When an oxygen-on-nitrogen substitution in Zr3AlN2 (P63/mmc) (site fraction 1/12) is calculated with r²SCAN, the lattice constant a is 3.223 Å, the lattice constant c is 19.85 Å, the mean distance from the doped site to its 6 nearest neighbours is 2.335 Å and the change in volume per atom is -0.038 %.
When Y4Ga2O (I4/mmm) is calculated with r²SCAN, the lattice constant a is 4.533 Å and the lattice constant c is 15.72 Å.
When BaIrNiSi2 (I-4m2) is calculated with r²SCAN, the lattice constant a is 3.968 Å, the lattice constant c is 12.79 Å, the density is 7.327 g/cm³, the mean distance to the nearest neighbour is 2.549 Å and the shortest distance between two atoms is 2.327 Å.
We ran GGA-PBEsol on V substituting for Mn in MnCoGe (P63/mmc) (25% V) (remark: doubtful) and found that its lattice constant a is 4.034 Å, its lattice constant c is 5.050 Å, its mean distance from the doped site to its 14 nearest neighbours is 2.634 Å and its change in volume per atom is 1.230 %.
When Cd substituting for Au in AuCu (Pm-3m) (1 in 16) is calculated with r²SCAN, the lattice constant a is 3.077 Å, the mean distance from the doped site to its 8 nearest neighbours is 2.699 Å and the change in volume per atom is 0.307 %.
When Sn substituting for In (site 1 of 2) in In4GaAlAs6 (C222) (1 in 8) is calculated with r²SCAN, the lattice constant a is 5.990 Å, the lattice constant b is 17.98 Å, the lattice constant c is 5.982 Å, the mean distance from the doped site to its 4 nearest neighbours is 2.663 Å and the change in volume per atom is 1.397 %.
When Pb substituting for Si (next to 4 C) in Sn2Si3C2Ge3 (I-4m2) (1 in 15) is calculated with r²SCAN, the lattice constant a is 3.779 Å, the lattice constant c is 26.94 Å, the mean distance from the doped site to its 4 nearest neighbours is 2.616 Å and the change in volume per atom is 2.912 %.
We ran r²SCAN+rVV10 on a titanium-on-germanium substitution in GeAs2Te4 (R-3m) (site fraction 1/4) and found that its lattice constant a is 4.091 Å, its mean distance from the doped site to its 6 nearest neighbours is 2.838 Å and its change in volume per atom is -0.196 %.
We ran r²SCAN on WMo2Al8 (C2/m) and found that its lattice constant a is 9.154 Å, its lattice constant b is 3.638 Å, its lattice constant c is 10.03 Å, its density is 5.993 g/cm³, its mean distance to the nearest neighbour is 2.621 Å and its β of the conventional cell is 101.0 °.
When Bi substituting for Si (site 4 of 4) in Si7C5Ge2 (I-4m2) (14.3% Bi) is calculated with r²SCAN, the lattice constant a is 3.173 Å, the lattice constant c is 39.47 Å, the mean distance from the doped site to its 4 nearest neighbours is 2.726 Å and the change in volume per atom is 11.63 %.
We ran r²SCAN on BeCdSSe (P3m1) and found that its lattice constant a is 3.830 Å and its lattice constant c is 6.621 Å.
We ran GGA-PBEsol on Ti3TaCo4Si4 (Pmm2) and found that its lattice constant a is 3.350 Å, its lattice constant b is 3.738 Å, its lattice constant c is 12.17 Å, its density is 7.326 g/cm³, its mean distance to the nearest neighbour is 2.495 Å and its mean distance from Ti to its 12 nearest neighbours is 2.612 Å.
When a gallium-on-silicon substitution in MgSiO3 post-perovskite (site fraction 1/6) is calculated with GGA-PBEsol, the lattice constant a is 2.731 Å, the lattice constant b is 9.187 Å, the lattice constant c is 6.719 Å, the mean distance from the doped site to its 6 nearest neighbours is 1.958 Å and the change in volume per atom is 3.025 %.
We ran r²SCAN on Y2SnN (R-3m) and found that its lattice constant a is 3.550 Å, its lattice constant c is 22.83 Å, its density is 6.207 g/cm³, its mean distance to the nearest neighbour is 2.633 Å and its shortest distance between two atoms is 2.436 Å.
When an arsenic-on-bismuth substitution (site 2 of 2) in SrBiO3 (C2/c) (site fraction 1/8) is calculated with r²SCAN, the lattice constant a is 10.23 Å, the lattice constant b is 5.972 Å, the lattice constant c is 10.47 Å, the mean distance from the doped site to its 6 nearest neighbours is 1.876 Å and the change in volume per atom is -3.229 %.
We ran GGA-PBEsol on a gadolinium-on-yttrium substitution in LaYP2 (P4/mmm) (site fraction 1/8) and found that its lattice constant a is 4.108 Å, its lattice constant c is 5.797 Å, its mean distance from the doped site to its 6 nearest neighbours is 2.910 Å and its change in volume per atom is 0.172 %.
When W5S7Se3 (Cm) is calculated with r²SCAN+D3(BJ), the lattice constant a is 12.78 Å, the lattice constant b is 3.208 Å and the lattice constant c is 14.48 Å.
When Cl substituting for As (8-fold site) in WAs2 (C2/m) (1 in 24) is calculated with r²SCAN, the lattice constant a is 9.073 Å, the lattice constant b is 3.345 Å, the lattice constant c is 7.746 Å, the mean distance from the doped site to its 8 nearest neighbours is 2.899 Å and the change in volume per atom is 0.382 %.
We ran HSE06 on KSnF3 (R-3) and found that its lattice constant a is 6.752 Å, its lattice constant c is 15.56 Å, its density is 3.483 g/cm³, its mean distance to the nearest neighbour is 2.201 Å and its shortest distance between two atoms is 2.084 Å.
When an indium-on-scandium substitution (site 2 of 2) in Sc2S3 (Fddd) (site fraction 1/16) is calculated with r²SCAN, the lattice constant a is 7.427 Å, the lattice constant b is 10.46 Å, the lattice constant c is 22.14 Å, the mean distance from the doped site to its 6 nearest neighbours is 2.625 Å and the change in volume per atom is 0.649 %.
When a selenium-on-sulfur substitution (site 5 of 6) in ZrNbSnS6 (P3m1) (site fraction 1/24) is calculated with r²SCAN+D3(BJ), the lattice constant a is 3.577 Å, the lattice constant c is 17.64 Å, the mean distance from the doped site to its 3 nearest neighbours is 2.650 Å and the change in volume per atom is 0.669 %.
We ran r²SCAN on an indium-on-zinc substitution in orthorhombic ZnSiN2 (site fraction 1/8) and found that its lattice constant a is 5.266 Å, its lattice constant b is 6.336 Å, its lattice constant c is 5.079 Å, its mean distance from the doped site to its 4 nearest neighbours is 2.216 Å and its change in volume per atom is 3.069 %.
We ran r²SCAN on a phosphorus-on-nitrogen substitution (site 7 of 7) in V2W6CN7 (P3m1) (with 4.76% phosphorus) and found that its lattice constant a is 2.865 Å, its lattice constant c is 22.54 Å, its mean distance from the doped site to its 6 nearest neighbours is 2.291 Å and its change in volume per atom is 1.919 %.
When C substituting for N in SrNbNO2 (P4mm) (1 in 8) is calculated with r²SCAN, the lattice constant a is 3.951 Å, the lattice constant c is 4.482 Å, the mean distance from the doped site to its nearest neighbour is 1.863 Å and the change in volume per atom is -0.356 %.